First-principles data

Crystal, Method, Remark, Result
intralayer Ni interstitial in free-standing monolayer 2H-WSe2, HSE06, a charge is only barely stable, most stable charge with Fermi level in mid gap 0.00 e; highest stable charge 0.00 e; lowest stable charge -1 e
Pt-doped 2H-MoS2 monolayer (free-standing) with Pt replacing Mo and a neighbouring adsorbed H atom, dielectric-dependent range-separated hybrid r²SCAN, -, most stable charge with Fermi level in mid gap 0.00 e; highest stable charge 1 e; lowest stable charge -1 e
intralayer Si interstitial in free-standing monolayer 2H-WS2, r²SCAN+rVV10, -, most stable charge with Fermi level in mid gap 0.00 e
Hf on Mo's site in free-standing monolayer 2H-MoSe2, rev-vdW-DF2, -, most stable charge with Fermi level in mid gap -1 e